First-principles data

As2Te2Se (R-3m, rhombohedral) by r2SCAN+rVV10 -> cell volume per atom 26.7 Å^3/atom
Pd7Ga (Fm-3m, cubic) by r2SCAN -> electron–phonon coupling constant times mean square phonon energy 65 meV², Allen-Dynes logarithmic average frequency ω_ln (r2SCAN, any SOC correction included) 10.6 meV
Sr6CdHf(BO3)6 (R-3, rhombohedral) by r2SCAN -> incompressibility 79 GPa
HfMo2B2 (P4/mbm) by r2SCAN -> G 174 GPa, elastic modulus (E) 425 GPa
ZnGa2GeN4 (Pmn21, orthorhombic), elements: metals by r2SCAN -> energy cost of the most favourable interchange of two atoms of different species 0.45 eV
gamma-magnesium orthogermanate by HSE06 -> calculated direct gap E_g^dir 5.25 eV, calculated band gap with SOC 5.24 eV, calculated density 4.39 g/cm3, formation energy ΔE_cp relative to the most competing phases -14 meV atom⁻¹; vs measured: density = 4.389 g/cm³ (spinel, single crystal, 298 K); Mg2GeO4 (spinel, Fd-3m): optical gap = 5.1 eV (film, spectroscopic ellipsometry)
CsRbSe5 (P212121, orthorhombic) by DD-RSH-CAM with spin-orbit coupling -> calculated bandgap energy 2.09 eV
MgCdGe2P4 (I-4, tetragonal) by TASK -> calculated bandgap energy 2.19 eV